## Zr<sub>8</sub>ON<sub>2</sub> (space group C2/m, no. 12)
r²SCAN results
average imaginary part of the interband relative permittivity (800–2500 nm): 34

## K<sub>2</sub>CuSe<sub>2</sub>O<sub>6</sub> (space group C2/m, no. 12)
r2SCAN+U results
cell volume per atom: 15.1 A^3/atom

## CaScPt (space group P4/nmm)
r²SCAN results
enthalpy of formation: -0.93 eV per atom

## RuFeV<sub>6</sub> (space group Cmmm, no. 65)
r²SCAN results
magnetic polarization J: 0.032 T
Fermi-level spin polarization: 17 %

## Au6ZnGa2 (space group C2/m)
r²SCAN results
orbital-resolved DOS at E<sub>F</sub> for Au 5d (eV⁻¹ per Au atom): 0.070
orbital-resolved DOS at E<sub>F</sub> for Zn 3d (eV⁻¹ per Zn atom): 0.005
orbital-resolved DOS at E<sub>F</sub> for Ga 4s (eV⁻¹ per Ga atom): 0.12
orbital-resolved DOS at E<sub>F</sub> for Ga 4p (eV⁻¹ per Ga atom): 0.36

## Sc2IrPt (space group P4/mmm)
r²SCAN results
remark: metallic, and in good metals electrons carry most of the heat
Pugh's ratio B/G: 3.77
compressional wave velocity: 4.40 km/s
transverse wave speed c<sub>T</sub>: 1.95 km/s
mean sound speed: 2.20 km/s
θ<sub>Debye</sub>: 254 K
κ<sub>L</sub>,min: 0.69 W/(m·K)

## La<sub>4</sub>COS<sub>2</sub> (space group P2/m, no. 10)
r²SCAN results
plasma frequency ω<sub>p</sub>: 3.56 eV
v<sub>F</sub>,rms: 5.20 ×10⁵ m/s
ρλ: 21.5 ×10⁻¹⁶ Ω m²
lowest free-carrier plasma energy: 3.37 eV
largest principal value of ω<sub>p</sub>: 3.85 eV
product of bulk resistivity and mean free path (ρ<sub>0λ</sub>) along the optimal axis: 18.7 ×10⁻¹⁶ Ω m²

## CuMn2O4 (space group I41/amd)
HSE results
maximum hole effective mass over all directions: 2.0 m0
valence-band density-of-states effective mass: 0.75 m0
valence band effective density of states N<sub>v</sub> at 300 K: 1.6e+19 per cm³

## MAB phase AlMo<sub>2</sub>B<sub>2</sub> (space group Cmmm, no. 65)
r²SCAN results
plasma frequency ω<sub>p</sub>: 4.94 eV
v<sub>F</sub>,rms: 5.24 ×10⁵ m/s
ρλ: 11.0 ×10⁻¹⁶ Ω m²
lowest free-carrier plasma energy: 2.85 eV
largest principal value of ω<sub>p</sub>: 6.83 eV
product of bulk resistivity and mean free path (ρ<sub>0λ</sub>) along the optimal axis: 5.94 ×10⁻¹⁶ Ω m²

## C<sub>12</sub>H<sub>20</sub>O<sub>4</sub> (space group P2<sub>1</sub>, no. 4)
r2SCAN+rVV10 results
electron DOS effective mass: 2.9 m0
effective density of states in the conduction band at 300 K: 1.2e+20 per cm³
energy of the next conduction band above the lowest one: 0.17 eV
hole effective mass m<sub>h</sub>*: 2.3 m0
valence-band density-of-states effective mass: 2.7 m0
valence band effective density of states N<sub>v</sub> at 300 K: 1.1e+20 per cm³

## Cu<sub>5</sub>LiBr<sub>12</sub> (space group C2/m, no. 12)
r2SCAN+rVV10 results
Li-site V<sub>zz</sub>: 0.145 ×10²¹ V/m²
η<sub>Q</sub>(Li): 0.01
Li quadrupolar coupling constant C<sub>Q</sub> (absolute value): 0.140 MHz
highest Li NQR frequency: 0.070 MHz

## BeCdSn2As4 (space group I-4)
r2SCAN+rVV10 results
effective mass of electrons: 0.07 m0